AgGe₂AsP₂ [Cc]
functional: SevenNet-0 (machine-learned potential)
highest zone-center phonon frequency of the computed cell: 303.7 cm-1
excess enthalpy over a mechanical mixture of Cc AgGe₂P₃ and Cc AgGe₂As₃: -7.645 meV atom⁻¹

Pd3Te2Se2 [Cm]
functional: SevenNet-0 (machine-learned potential)
highest zone-center phonon frequency of the computed cell: 157.7 cm-1
excess enthalpy over a mechanical mixture of C2/m Pd₃Te₄ and C2/m Pd₃Se₄: -8.299 meV atom⁻¹

CoPd₂Ge₇Sb [P1]
functional: PET-OMat-S (machine-learned potential)
highest zone-center phonon frequency of the computed cell: 281.0 cm-1

Ir₆SnGe₂B₆ [Fmmm]
functional: PET-OMAD-S (machine-learned potential)
highest zone-center phonon frequency of the computed cell: 660.9 cm-1

Ca₂SiTe₂Se₂ [Cmmm]
functional: DFT-PBEsol
highest zone-center phonon frequency of the computed cell: 322.9 cm-1

lead orthogermanate [Fddd]
functional: PBEsol0
highest zone-center phonon frequency of the computed cell: 764.2 cm-1

PbSnSTe [Pmm2]
functional: PET-OMAD-S (machine-learned potential)
highest zone-center phonon frequency of the computed cell: 187.8 cm-1

CaPb₄Te₂Se₃ [Cm]
functional: PET-OMat-S (machine-learned potential)
highest zone-center phonon frequency of the computed cell: 171.3 cm-1
excess enthalpy over a mechanical mixture of I4/m CaPb₄Te₅ and I4/m CaPb₄Se₅: 17.30 meV atom⁻¹

Mn4RhAu3Sb4 [P-43m]
functional: SevenNet-l3i5 (machine-learned potential)
highest zone-center phonon frequency of the computed cell: 201.1 cm-1
excess enthalpy over a mechanical mixture of F-43m MnRhSb and F-43m MnAuSb: -26.3 meV atom⁻¹

Hf₂TaTiV₄Ge₄ [Amm2]
functional: MACE-MPA-0 (machine-learned potential)
highest zone-center phonon frequency of the computed cell: 289.0 cm-1
excess enthalpy over a mechanical mixture of Cmcm HfTiV₂Ge₂ and Cmcm HfTaV₂Ge₂: -2.307 meV atom⁻¹

Li₁₂BiSb₃ [Imm2]
functional: SevenNet-l3i5 (machine-learned potential)
highest zone-center phonon frequency of the computed cell: 399.6 cm-1
excess enthalpy over a mechanical mixture of P63/mmc Li₃Bi and P63/mmc Li₃Sb: 0.625 meV atom⁻¹

ordered Sn₀.₂₅Si₀.₇₅O₂ [P3]
functional: SevenNet-0 (machine-learned potential)
highest zone-center phonon frequency of the computed cell: 1177 cm-1

AgBSe2 [I-42d]
functional: MACE-MPA-0 (machine-learned potential)
highest zone-center phonon frequency of the computed cell: 495.8 cm-1

Ag₂Au₂GeSb₃ [P4/mmm]
functional: PET-OMat-S (machine-learned potential)
highest zone-center phonon frequency of the computed cell: 140.5 cm-1

La₂Y₆Ag₃Au [I4mm]
functional: MACE-MPA-0 (machine-learned potential)
highest zone-center phonon frequency of the computed cell: 119.7 cm-1
excess enthalpy over a mechanical mixture of P4/mmm LaY₃Ag₂ and P4/mmm LaY₃Au₂: -0.370 meV atom⁻¹

Rb₆Te₅Se [P31m]
functional: DFT-PBEsol
highest zone-center phonon frequency of the computed cell: 201.9 cm-1